Calculated properties

At the DFT-PBEsol level, V2TiN (P4/nmm) shows a formation energy of -0.99 eV per atom. According to PET-OMat-S (machine-learned potential), FeB4 (Immm) has a formation energy of -0.16 eV per atom.